DFT results

reaction Ir(EtCp)(cod)* + O* → Ir(cyclo[CCH2CH2CHCHCH2CH2CH])(EtCp)* + OH* on Ir(211) precovered with 7.7 O per nm², 1.82 nm² cell, cod: 1,5-cyclooctadiene / rev-vdW-DF2 (remark: this method missed its lab check on clean surfaces' barriers) / activation barrier from the separately adsorbed reactants: 1.47 eV
surface step H2O* + O* → 2 OH* on the Rh(111) surface at a preadsorbed O coverage of 11.9 nm⁻², 1.01 nm² of surface per periodic cell / optB88-vdW//rev-vdW-DF2 (remark: the same calculation in rev-vdW-DF2 missed its lab check on clean surfaces' barriers; the layer rearranges into a higher form than its reference, and a lower one may exist; the top lies below the separated reactants or products) / activation barrier from the separately adsorbed reactants: 0.73 eV / reverse activation barrier from the separately adsorbed products: -0.02 eV / energy of the transition state less that on the clean surface, both relative to the gas: 1.48 eV
surface reaction AlCl₂* + CuCl* → AlCl₃* + Cu* on an Al/Cu-terminated θ-CuAl₂(101) slab / r²SCAN+rVV10//rev-vdW-DF2 (remark: the same calculation in rev-vdW-DF2 missed its lab check; only an estimate, as no saddle converged) / activation barrier from the separately adsorbed reactants: 0.44 eV
reaction Al(N(CH3)2)2* + ZrCpCl3* → Al(N(CH3)2)2Cl* + ZrCpCl2* on Al-terminated D023-ZrAl3(110) / optB88-vdW//rev-vdW-DF2 (remark: the same calculation in rev-vdW-DF2 missed its lab check) / activation barrier from the separately adsorbed reactants: 0.31 eV
CH3OH* + F* → CH3O* + HF* over Ru(0001) at an F precoverage of 11.8 per nm², 1.02 nm² of surface per periodic cell / rev-vdW-DF2 (remark: this method missed its lab check on clean surfaces' barriers; only an estimate, as no saddle converged) / activation barrier from the separately adsorbed reactants: 0.99 eV
MoOCl3* + Al* → MoOCl2* + AlCl* over Mo(110) at an Al precoverage of 14.3 per nm², 1.12 nm² of surface per periodic cell / optB88-vdW//rev-vdW-DF2 (remark: the same calculation in rev-vdW-DF2 missed its lab check on clean surfaces' barriers; it may split as it lands) / activation barrier from the separately adsorbed reactants: 0.64 eV
reaction Mo((CH3)3CN)2(N(CH3)2)2* + H* → Mo((CH3)3CN)2(N(CH3)2)* + HN(CH3)2* on Si-terminated hexagonal MoSi2(10-11) / optB88-vdW//rev-vdW-DF2 (remark: the same calculation in rev-vdW-DF2 missed its lab check; a much lower path may exist; only an estimate, as no saddle converged) / activation barrier from the separately adsorbed reactants: 1.72 eV
the reaction Pt(MeCp)(CH3)3* + O* → Pt(cyclo[C(CH2)CHCHCHCH])(CH3)3* + OH* on Pt(111) / rev-vdW-DF2 (remark: this method missed its lab check) / activation barrier from the separately adsorbed reactants: 0.75 eV
reaction TiCpCl3* + H* → TiCl3* + CpH* on Si/Ti-terminated C54-TiSi2(131) (axes a < b < c) / RPBE//rev-vdW-DF2 (remark: the saddle is only one stage's, and another may be higher; DFT didn't follow the whole path) / activation barrier from the separately adsorbed reactants: 1.91 eV
reaction Ru(acac)2(CO)2* + H* → Ru(acac)(CO)2* + Hacac* on Al-terminated RuAl(100) precovered with 11.2 H per nm², 1.61 nm² cell, Hacac: acetylacetone (enol), acac: acetylacetonate / r²SCAN+rVV10//rev-vdW-DF2 (remark: the same calculation in rev-vdW-DF2 missed its lab check on clean surfaces' barriers; the barrier may be too low, as DFT didn't follow the whole path; DFT didn't follow the whole path) / activation barrier from the separately adsorbed reactants: 2.16 eV
HfNF3* + H* -> HfNF2* + HF* on Hf/N-terminated HfN (100) / rev-vdW-DF2 (remark: this method missed its lab check; a much lower path may exist; the saddle is mainly another motion than the bond's breaking; a reactant or product has no intact minimum) / activation barrier from the separately adsorbed reactants: 3.33 eV